crystal, space group, method, remark, result
CuPt-type InGaP₂, -, HSE06, doubtful: it includes the strain energy of another functional's geometry, formation enthalpy -0.38 eV atom⁻¹
CaPtAl₃, "I4mm, tetragonal", PBEsol, without LO-TO splitting, highest Γ-point phonon frequency 350 1/cm
LiCaP, P-62m, PBEsol, doubtful, low-frequency dielectric constant 16.1
BaRuNiGe2, I-4m2, PBEsol, -, formation enthalpy -0.49 eV atom⁻¹
ZrTiSnSe6, P3m1, HSE06+D3(BJ), -, computed minimum direct band gap 0.843 eV
Li3Te2, P-3m1, LDA, without LO-TO splitting, highest Γ-point phonon frequency 360 1/cm
TiIrZnAl, "F4̄3m, cubic", PET-OMat-S (machine-learned potential), -, mean atomic volume 14.6 Å³ per atom
VCr₃W₂, "Amm2, orthorhombic", LAK, doubtful: it includes the strain energy of another functional's geometry, formation enthalpy 0.29 eV atom⁻¹